Computed values

r2SCAN+rVV10 predicts that PtNiCuAl3 [Amm2] has a density of states within about 0.2 eV of the Fermi energy of 0.302 states/eV per atom.
DFT-PBEsol gives BHfPt3 [Pm-3m, No. 221] (on the lattice of HfRh3B) a density of states within about 0.2 eV of the Fermi energy of 0.727 states/eV per atom.
hybrid DFT (HSE06) predicts that GaNi2Pt [P4/mmm, No. 123] has a density of states within about 0.2 eV of the Fermi energy of 0.231 states/eV per atom, a spin polarisation near the Fermi level of -3.16 % and a largest local spin magnetic moment μ_spin of 0.748 Bohr magnetons.
DFT (LDA) gives AlTa2 [P-62m, No. 189] a density of states within about 0.2 eV of the Fermi energy of 0.908 states/eV per atom.